| compound | case | method | remark | adsorption energy before reaction (negative if bound) [eV] | reaction energy (from the separated reactants to the separated products) [eV] | reaction energy (from the separated reactants to the adsorbed products, before desorption) [eV] | desorption energy of the gaseous product [eV] |
|---|---|---|---|---|---|---|---|
| H-covered Si(111) | reaction Si3H8(g) + H* → Si2H5* + SiH4(g) (exchange with a surface group; the molecule's Si atom gives one of its own H atoms to the leaving group, and takes the surface's) at a surface Si atom, 1.15 nm² cell | HSE06-D3(BJ)//r²SCAN+rVV10 with a CCSD(T) cluster correction | not checked against measurements | -0.43 | -0.52 | -0.75 | 0.22 |